First-principles data

H-terminated Si0.5Ge0.5(100)-(2×1) (one H per dimer atom), surface Si atom (bonded to 2 Si and Ge, and to Sn of the adsorbate; 0.1 Å below the adsorbate-free surface's top heavy atom) beside the adsorbed product of the step Si-H* + Sn(NMe2)4 → Si-Sn(NMe2)3* + HNMe2, at a coverage of 0.82/nm² by PBEsol ΔSCF on r²SCAN+rVV10 geometries (remark: its lab check passed, but had no case like this; one random arrangement of the alloy; the product may have lower forms) -> core-level Si 2p3/2 binding energy (from the vacuum level of the adsorbate-free surface, calibrated to one measured line) 104.14 eV, core-level Si 2p3/2 binding-energy shift (relative to the substrate's own line) 0.06 eV
F-covered Si(100)-p(2×1) with all dimers doubly occupied (one F per dimer Si), surface Si atom (bonded to H and 3 Si; 1.5 Å below the adsorbate-free surface's top heavy atom) beside reacted SiH3(NMe2) (split into C2H8FNSi (with F from the slab, with no bond to the surface) and H (on Si)), at a coverage of 0.85/nm² by r²SCAN ΔSCF on r²SCAN+rVV10 geometries (remark: its lab check passed, but had no case like this; other products may be lower) -> core-level Si 2p3/2 binding energy (from the vacuum level of the adsorbate-free surface, calibrated to one measured line) 105.68 eV, core-level Si 2p3/2 binding-energy shift (relative to the substrate's own line) 0.14 eV, initial-state part of the Si 2p3/2 shift (relative to the substrate's own line) -0.14 eV, final-state (screening) part of the Si 2p3/2 shift (relative to the substrate's own line) 0.28 eV
clean β-Si3N4(10-10) surface, Si atom (bonded to 2 H and 2 Cl) of intact adsorbed SiH2Cl2, at a coverage of 0.76/nm² by HSE06 ΔSCF on r²SCAN+rVV10 geometries (remark: its lab check passed, but had no case like this; at best metastable, as a reacted form is lower) -> core-level Si 2p3/2 binding energy (from the vacuum level of the adsorbate-free surface, calibrated to one measured line) 108.60 eV, core-level Si 2p3/2 binding-energy shift (relative to the substrate's own line) 1.16 eV
clean (010) face of orthorhombic NiSi (Pnma, shortest axis b), surface Si atom (bonded to 4 Ni and Si, and to S of the adsorbate; level with the adsorbate-free surface's top heavy atom) beside reacted BuSH (split into C4H9S (on Si) and H (on Si)), at a coverage of 0.89/nm² by PBEsol ΔSCF on r²SCAN+rVV10 geometries (remark: its lab check passed, but had no case like this; the thin slab distorts; the surface is metastable, as it has a lower form; other products may be lower) -> core-level Si 2p3/2 binding energy (from the Fermi level, calibrated to one measured line) 99.76 eV, core-level Si 2p3/2 binding-energy shift (relative to the substrate's own line) -0.01 eV
am-HfO2 with a surface OH concentration of 6.7 per nm², Si atom (bonded to 3 Cl and Si, and to 2 O of the surface) of intact adsorbed Si2Cl6, at a coverage of 0.84/nm² by r²SCAN ΔSCF on r²SCAN+rVV10 geometries (remark: its lab check passed, but had no case like this; one small patch, and a learned potential made the glass; at best metastable, as a reacted form is lower) -> core-level Si 2p3/2 binding energy (from the vacuum level of the adsorbate-free surface, calibrated to one measured line) 106.95 eV
low quartz SiO2(10-10) with 7.6 vicinal hydroxyls per nm², Si atom (in C5H16NSi, which has no bond to the surface; bonded to N and 3 C) of reacted SiMe3(NMe2) (turned into C5H16NSi (with H from the slab, with no bond to the surface)), at a coverage of 0.76/nm² by PBEsol ΔSCF on r²SCAN+rVV10 geometries (remark: its lab check passed, but had no case like this; other products may be lower) -> core-level Si 2p3/2 binding energy (from the vacuum level of the adsorbate-free surface, calibrated to one measured line) 107.21 eV, core-level Si 2p3/2 binding-energy shift (relative to the substrate's own line) -1.32 eV
Mo(110), with half a layer of O in threefold hollows (2×1), Si atom (in C8H21N2Si; bonded to H and 2 N, and to O of the surface) of reacted SiH2(NEt2)2 (split into C8H21N2Si (on O) and H (on Mo)), coverage 0.55 per nm² by PBEsol ΔSCF on r²SCAN+rVV10 geometries (remark: its lab check passed, but had no case like this; other products may be lower) -> core-level Si 2p3/2 binding energy (from the Fermi level, calibrated to one measured line) 101.12 eV